Simulation summary

| crystal | system | theory | remark | piezoelectric coefficient d33 [pm/V] | piezoelectric coefficient d31 [pm/V] | piezoelectric coefficient d32 [pm/V] | piezoelectric coefficient d15 [pm/V] | piezoelectric coefficient d24 [pm/V] | substrate-clamped piezoelectric response d33,f along c [pm/V] |
|---|---|---|---|---|---|---|---|---|---|
| HfO₂ (polar orthorhombic Pca2₁) doped with Lu on 12.5% of the cation sublattice and charge-balanced by vacancies on 3.12% of O sites | stress-free, one quasi-random Hf28Lu4O62 cell, single domain, axis 1 the long one and 3 along the polarization as counted from fluorite | DFT-PBEsol | not checked against measurements | -0.9 | 3.1 | -3.6 | 5.2 | 9.5 | -1.17 |
| polar orthorhombic (Pca21) ZrO2 with Sc on 6.25% of the cation sites and F on 3.12% of the anion sites | stress-free, one quasi-random Zr30Sc2O62F2 cell, single domain, axis 1 the long one and 3 along the polarization as counted from fluorite | r2SCAN+rVV10 | not checked against measurements | -2.3 | -2.5 | -3.1 | -3.1 | 7.7 | -4.05 |
| HfO₂:(Sc,Nb) in the polar Pca2₁ phase, on 6.25% and 6.25% of cation sites respectively | stress-free, one quasi-random Hf28Sc2Nb2O64 cell, single domain, axis 1 the long one and 3 along the polarization as counted from fluorite | DFT-PBEsol | not checked against measurements | -1.9 | -3.2 | -1.9 | -3.1 | 8.0 | -3.47 |
| polar orthorhombic (Pca21) ZrO2 with Gd on 6.25% of the cation sites and Ta on 6.25% of the cation sites | stress-free, one quasi-random Zr28Gd2Ta2O64 cell, single domain, axis 1 the long one and 3 along the polarization as counted from fluorite | DFT (r2SCAN) | not checked against measurements | -2.2 | -4.5 | -2.8 | -3.9 | 9.4 | -4.35 |